Calculated properties

Formula  Space group  Case  Method  Remark  Result
ZrMoN2  Pmmn, no. 59  -  r2SCAN+D3(BJ)  -  density of states within about 0.2 eV of the Fermi level 0.510 states/eV per atom
TiPtPd2  P4/mmm, no. 123  keeping the HfPtPd2 lattice  HSEsol+SOC  -  density of states within about 0.2 eV of the Fermi level 0.238 states/eV per atom; mean Fermi velocity 3.461 10⁵ m/s
La6Al2O  Fm-3m, no. 225  uniaxial [110] strain of +1.5%  WC  -  density of states within about 0.2 eV of the Fermi level 1.051 states/eV per atom
Sc2RuPt  P4/mmm, no. 123  -  DFT-LDA  -  density of states within about 0.2 eV of the Fermi level 0.260 states/eV per atom
InAl2NSb2  Cm, no. 8  -  r2SCAN-L  -  density of states within about 0.2 eV of the Fermi level 0.265 states/eV per atom
omega-Ti  -  uniaxial [0001] strain of +1.5%, laterally clamped  hybrid DFT (HSE06)  -  density of states within about 0.2 eV of the Fermi level 0.465 states/eV per atom; mean Fermi velocity 2.270 10⁵ m/s; energy relative to the unstrained cell 3.833 meV/atom; uniaxial stress, positive in tension 4.403 GPa
NiIr3  Pm-3m  -  hybrid DFT (HSE06)  doubtful  density of states within about 0.2 eV of the Fermi level 0.561 states/eV per atom
Mg3RhCd2  P4/mmm, no. 123  keeping the Mg3RhAg2 lattice  DFT (r2SCAN)  -  density of states within about 0.2 eV of the Fermi level 0.292 states/eV per atom
TlSiTe3  P-31m  -  rVV10  -  density of states within about 0.2 eV of the Fermi level 0.500 states/eV per atom; shear modulus (Hill average) 9.04 GPa; Young's modulus (Hill average) 24.54 GPa; elastic constant C11 48.28 GPa; elastic constant C12 23.21 GPa; elastic constant C13 18.91 GPa
ZrV2TaN4  P2/m, no. 10  -  r2SCAN+rVV10  -  density of states within about 0.2 eV of the Fermi level 0.627 states/eV per atom; spin polarisation near the Fermi level 52.54 %; largest spin moment on one atom 1.841 μB
BaTeSe2  P4mm, no. 99  +2% (001) biaxial strain  BEEF-vdW  doubtful: the k-points may have missed a band edge, or a crossing of bands  density of states within about 0.2 eV of the Fermi level 0.092 states/eV per atom
La3In2Ga  P-3m1, no. 164  uniaxial [11-20] strain of +0.75%  mBEEF  -  density of states within about 0.2 eV of the Fermi level 0.573 states/eV per atom
MoCu  Amm2, no. 38  keeping the MoAg lattice  DFT (PBEsol)  -  density of states within about 0.2 eV of the Fermi level 0.736 states/eV per atom
NbCuSn  P63/mmc, no. 194  -  DFT-LDA  -  density of states within about 0.2 eV of the Fermi level 0.931 states/eV per atom
Ge2Pb7C  R3m, no. 160  -  DFT (PBEsol)  -  density of states within about 0.2 eV of the Fermi level 0.270 states/eV per atom
B19 TiPd  Pmma, no. 51  -1.2% (100) biaxial strain  DFT (PBEsol)  -  density of states within about 0.2 eV of the Fermi level 1.156 states/eV per atom; mean Fermi velocity 3.121 10⁵ m/s; energy relative to the unstrained cell 3.459 meV/atom; mean in-plane stress, positive in tension -2.937 GPa